Simulation summary

a-InGaZnO4 (low density, 4.75 g/cc), O atom (bonded to 2 In and 1 Ga; 2.93 Å from the defect) at interstitial H (charge +1; as a hydroxyl; nearest metals In at 2.5 Å, In at 2.6 Å, In at 2.7 Å, Zn at 2.9 Å and Ga at 3.2 Å) / r²SCAN (remark: such values missed their lab check; a learned potential made the glass) / quadrupole coupling C_Q of ¹⁷O 5.24 MHz / field-gradient asymmetry η 0.38